## Mg3MoN4 [Pmn2_1, orthorhombic]
r²SCAN results
net magnetic moment μ: 0.00 μ_B/atom

## willemite (Zn2SiO4), hydrogen interstitial defect
derived from HSE06, and from the study of a defect (r²SCAN, against HSE06's band edges) results
ΔEf(H⁺) for EF at the donor level of hydrogen: 2.01 eV

## Sc8Te7 [I4/mmm, tetragonal]
r²SCAN+rVV10 results
formation energy: -1.15 eV atom⁻¹

## CuTiVO6 [P2_1, monoclinic]
r²SCAN results
formation energy: -2.16 eV atom⁻¹

## CuHgBeAlTe4 [I-4, tetragonal]
HSE06 results
calculated E_gap: 1.75 eV

## Nd2Ni2Sn [Immm, orthorhombic]
r²SCAN results
remark: 4f levels left out
calculated E_gap: 0.00 eV

## Hf5NbC5 [C2/m, monoclinic]
r²SCAN results
formation energy: -0.92 eV atom⁻¹

## CuW3Mo3O18 [P3, trigonal]
r²SCAN results
mass density: 5.42 g/cm^3
atomization energy per atom: 5.88 eV atom⁻¹
total DOS at the Fermi energy: 0.117 per eV per atom

## BiRu2O6 [P-31m, trigonal]
r²SCAN results
mass density: 7.31 g/cm^3
decomposition energy (negative if stable): 28 meV/atom
atomization energy per atom: 4.71 eV atom⁻¹

## Re3C2 [R-3m]
r²SCAN results
bulk elastic modulus: 423 GPa

## TiAuIn [F-43m, cubic]
HSE06 results
calculated Eg (direct): 1.16 eV
bandgap calculated with spin–orbit coupling (SOC): 0.67 eV

## NaMgGeSe3 [C2/m]
r²SCAN+rVV10 results
mass density: 4.12 g/cm^3
decomposition energy (negative if stable): 30 meV/atom
atomization energy per atom: 3.51 eV atom⁻¹

## NaBC7 [Pm, monoclinic]
r²SCAN results
formation energy: -0.08 eV atom⁻¹

## Zr3Al2Si [Fddd, orthorhombic]
r²SCAN results
formation energy: -0.68 eV atom⁻¹

## MoSeS [P-3m1, trigonal]
r²SCAN+rVV10 results
net magnetic moment μ: 0.00 μ_B/atom

## Sc4Ge2N3 [R-3m]
a learned potential, on a structure that the potential relaxed and DFT didn't results
MLIP-relaxed volume (no DFT relaxation): 13.87 Å^3/atom
E_f (MLIP energy and geometry, not DFT-relaxed): -1.514 eV atom⁻¹
MLIP energy above competing phases (MLIP-relaxed structure, no DFT relaxation): 91 meV/atom

## CsSeS [P-1, triclinic]
r²SCAN+rVV10 results
bulk elastic modulus: 14 GPa

## Li2La8Si6O24(O2) [P-6]
derived from HSE06, and from the study of self-trapping (r²SCAN, with the carrier's self-interaction removed) results
calculated band gap Eg less the depth of the STH state: 2.09 eV

## CuIrO2 [P6_3/mmc, hexagonal]
r²SCAN+U results
calculated Eg (direct): 1.52 eV
bandgap calculated with spin–orbit coupling (SOC): 1.28 eV

## ScTe3 [P2_1/m, monoclinic], scheme: MBD-FI, parts: layers
HSE06+TS (on r²SCAN+D4's structures) results
HSE06+TS exfoliation energy: 24.7 meV/Å²

## Rb2CuNbOTe3 [P21/c], Sb on Te's site
r²SCAN, against HSE06's band edges results
defect acceptor level above the valence band edge: 1.31 eV
ionization energy of the deepest defect level, measured from the nearer band edge: 0.81 eV

## Ag3ReO4Te [P2_13, cubic]
r²SCAN results
mass density: 6.21 g/cm^3
decomposition energy (negative if stable): 44 meV/atom
atomization energy per atom: 4.22 eV atom⁻¹

## Li3Ca2PN4 [P21], gap: HSE06, wavelength: 589, thickness: 500
r²SCAN results
calculated Kane energy parameter of the lowest vertical band-to-band transition: 1.23 eV

## W8Fe2Al [I4/mmm], element: Fe
r²SCAN, contact part results
Fermi contact field at the iron nucleus: 16.6 T

## Tl7Sc9O24 [P-1]
r²SCAN results
V/N: 13.2 Å^3/atom

## HfZr2TiSi6Se2 [Pmma, orthorhombic]
r²SCAN results
bulk elastic modulus: 92 GPa

## pyrochlore Pb2Os2O7, (210) slab
r²SCAN results
remark: perhaps lowered by a distortion
E_surf: 0.61 J m-2

## PbF3 [R-3, rhombohedral]
HSE06+D3 results
V/N: 18.0 Å^3/atom

## BaCu2O2 [I4_1/amd, tetragonal], (100) slab
r²SCAN+rVV10 results
E_surf: 0.79 J m-2

## Ti3Os5Ge2 [R-3m, rhombohedral], (11-23) slab
r²SCAN results
remark: may be polar
E_surf: 2.89 J m-2

## LiScHf5Zr14O39 [P1, triclinic], (100) slab
r²SCAN results
E_surf: 1.27 J m-2

## ZrMo3N6 [P63/mcm]
r²SCAN results
G-modulus: 139 GPa
E: 361 GPa